Computed values

1. HfB2 on CdZnTe2(110): DFT (r2SCAN) γ_int 1.96 J m-2
2. Dy on InAlP2(110): DFT (r2SCAN) γ_int -3.82 J m-2